DFT results

* low-density a-InGaZnO4 model with ρ = 4.75 g·cm⁻³, O atom (bonded to 1 In and 2 Zn; 2.98 Å from the defect) at interstitial H (charge +1; as a hydroxyl; nearest metals Zn at 2.4 Å, Ga at 2.5 Å, Zn at 2.7 Å, Zn at 3.3 Å and Zn at 3.3 Å): r2SCAN meta-GGA (remark: not checked against measurements; a learned potential made the glass; includes a lasting rearrangement of the glass; without the cell's charged background, about 0.2 eV higher per unit of positive charge; with the core hole its sign may differ) initial-state O 1s binding-energy shift (relative to its element's mean in the defect-free film) -0.17 eV, initial-state O 1s binding-energy shift (relative to the same atom without the defect) 0.43 eV
* non-crystalline Ga-Zn oxide of metal composition Ga:Zn = 5:1, O atom (bonded to 2 Ga and 1 Zn; 2.82 Å from the defect) at an O vacancy (charge +2; the missing O was bonded to 1 Ga and 2 Zn; nearest metals Ga at 2.3 Å, Zn at 2.9 Å, Ga at 2.9 Å, Zn at 2.9 Å and Ga at 3.3 Å): r2SCAN meta-GGA (remark: not checked against measurements; a learned potential made the glass; without the cell's charged background, about 0.2 eV higher per unit of positive charge; with the core hole its sign may differ) initial-state O 1s binding-energy shift (relative to its element's mean in the defect-free film) 0.10 eV, initial-state O 1s binding-energy shift (relative to the same atom without the defect) 0.37 eV
* amorphous In-Ga-Zn oxide (In:Ga:Zn = 2:1:1), O atom (bonded to 2 In and 2 Zn; to 2 In and 1 Zn without the defect; 3.90 Å from the defect) at interstitial H (charge -1; as a hydroxyl; nearest metals Ga at 2.4 Å, Zn at 2.5 Å, In at 2.6 Å, Zn at 2.7 Å and Ga at 3.1 Å): r2SCAN meta-GGA (remark: not checked against measurements; a learned potential made the glass; metals trap two of the electrons, and in HSE06 such forms are almost never as stable as charge +1; includes a lasting rearrangement of the glass; without the cell's charged background, about 0.2 eV higher per unit of positive charge; with the core hole its sign may differ) initial-state O 1s binding-energy shift (relative to its element's mean in the defect-free film) -0.34 eV, initial-state O 1s binding-energy shift (relative to the same atom without the defect) -0.16 eV